Calculated properties

unimolecular decomposition of the free AsH₃ cation to H + AsH₂⁺ by ωB97M-V//ωB97X-D3(BJ) (remark: not checked against measurements) => 0 K dissociation energy 2.69 eV
NH₂⁻(g) → NH(g) + H⁻(g) by ωB97M-V//ωB97X-D3(BJ) (remark: not checked against measurements) => 0 K dissociation energy 3.86 eV
the gas-phase dissociation ZrCl2I⁻ → ZrCl2⁻ + I by ωB97M-V//ωB97X-D3(BJ) (remark: not checked against measurements; includes a large, rough spin-orbit shift; a ground state's spin is unsure) => 0 K dissociation energy 3.73 eV
dissociation of Ga(NH₂)₃⁺ into Ga(NH₂)₂ and NH₂⁺ in the gas phase by ωB97M-V//ωB97X-D3(BJ) (remark: not checked against measurements) => 0 K dissociation energy 6.13 eV
dissociation of Ni(C₂H₄)(CO)₂⁺ into Ni(C₂H₄)(CO) and CO⁺ in the gas phase by ωB97M-V//ωB97X-D3(BJ) (remark: not checked against measurements; the double hybrid and the other functionals disagree) => 0 K dissociation energy 8.34 eV
the gas-phase dissociation Al(EtCp)Me⁺ → Al(EtCp)⁺ + CH3 by ωB97M-V//ωB97X-D3(BJ) (remark: not checked against measurements) => 0 K dissociation energy 3.69 eV
gas-phase dissociation ZnEt2(OH2)⁺ → ZnEt2⁺ + H2O by ωB97M-V//ωB97X-D3(BJ) (remark: not checked against measurements) => 0 K dissociation energy 0.85 eV
the gas-phase dissociation TeEt2⁺ → TeEt + C2H5⁺ by ωB97M-V//ωB97X-D3(BJ) (remark: not checked against measurements) => 0 K dissociation energy 2.50 eV
the gas-phase dissociation AlMe2(StBu)⁻ → AlMe2 + StBu⁻ by ωB97M-V//ωB97X-D3(BJ) (remark: not checked against measurements) => 0 K dissociation energy 2.07 eV
gas-phase dissociation SF6⁺ (in loosely held pieces) → SF5⁺ + F by ωB97M-V//ωB97X-D3(BJ) (remark: not checked against measurements) => 0 K dissociation energy 0.08 eV
gas-phase dissociation CF2ClCF2Cl⁺ (much stretched) → CF2Cl⁺ + CF2Cl, parent molecule: 1,2-dichlorotetrafluoroethane by ωB97M-V//ωB97X-D3(BJ) (remark: not checked against measurements; DFT may falsely share the charge between the ion's pieces) => 0 K dissociation energy 0.78 eV
the gas-phase dissociation PbBr2⁺ → PbBr⁺ + Br by ωB97M-V//ωB97X-D3(BJ) (remark: not checked against measurements) => 0 K dissociation energy 0.78 eV
gas-phase dissociation HfF4(OMe2)⁻ → HfF3(OMe2) + F⁻ by ωB97M-V//ωB97X-D3(BJ) (remark: not checked against measurements; the ion is at best metastable; a dipole-bound anion wouldn't show in this basis) => 0 K dissociation energy 3.37 eV
gas-phase dissociation Ni(dmap)2⁺ → Ni(dmap) + dmap⁺ (rearranged), dmap: 1-dimethylamino-2-propoxo by ωB97M-V//ωB97X-D3(BJ) (remark: not checked against measurements) => 0 K dissociation energy 2.88 eV
WCl₃(NH₂)⁻(g) → WCl₂(NH₂)(g) + Cl⁻(g) by ωB97M-V//ωB97X-D3(BJ) (remark: not checked against measurements) => 0 K dissociation energy 2.19 eV
gas-phase dissociation Cu(NEtMe)⁻ → Cu + NEtMe⁻ by ωB97M-V//ωB97X-D3(BJ) (remark: not checked against measurements) => 0 K dissociation energy 2.11 eV